We ran r²SCAN+U on the (110) surface of Li2FeAlO4 in C2221 and found that its ionization energy is 5.53 eV.
When Al1 Cs1 Te2 in C2/c is calculated with r²SCAN+rVV10, the formation energy is -1.00 eV/atom.
We ran DFT (PBEsol) on Ca2 Ge4 Ti3 in P2₁/c and found that its net magnetic moment is 0.00 μB/atom.
We ran r2SCAN meta-GGA on a neutral Nd vacancy in BaNd4Os5Si15 in I4 (remark: 4f moments left out) and found that its change of the net moment by a vacancy is 0.00 μB.